Hf1 N4 Ti1 Zn2(12-1) slab (Pc) by r²SCAN (remark: may be polar) => surface energy 1.46 J m⁻²
KVCl6 (C2/c), (11-1) surface by r2SCAN+rVV10 => surface energy 0.17 J m⁻²
Cu2MgSiSeS3 (Cm) by self-consistent phonons (a learned potential corrected by r2SCAN, on DFT's structure as the potential relaxed it when warm) => dynamical stabilization temperature (SCPH, r2SCAN-corrected potential) 0.0 K, σ^A (300 K, SCPH, r2SCAN-corrected MLIP, no zero-point motion) 0.26, static ω of the softest cell-doubling phonon (T = 300 K, SCPH, r²SCAN-corrected ML potential) 51 cm-1, static frequency of the lowest Γ-point optical phonon at 300 K from SCPH with an r2SCAN-corrected potential 74 cm-1, lowest optical ω_static(Γ), if polar (SCPH, 300 K, r2SCAN-corrected MLP) 74 cm-1, static ω_min in the supercell (SCPH, r2SCAN-corrected ML potential, T = 300 K) 43 cm-1
Ge4 S1 Te3 (R3m), temperature: 300, bands: hse06, doping: 19 by r2SCAN's bands fitted to HSE06's (with spin-orbit coupling) => bandgap of the input band structure (HSE06 with spin-orbit coupling, negative if the bands overlap) 0.32 eV
Pd5 Si3 (Amm2) by r²SCAN => rms group velocity of electrons at the Fermi energy 8.31 10⁵ m/s, ħω_p,a 3.76 eV, plasma frequency for light polarized along b 3.93 eV, c-axis plasma frequency 5.61 eV
Mo1 N4 Si1 (R3m) by r²SCAN => total magnetic moment per atom 0.00 Bohr magnetons per atom
H4 Pt1 Sr1 (I4/mcm) by r2SCAN+rVV10 => D_calc 6.56 g/cc, E_compound − E_competing phases 117 meV/atom, cohesive energy 3.41 eV per atom
Cr1 O6 Rh3 (Pc) by HSE => theoretical bandgap energy 2.72 eV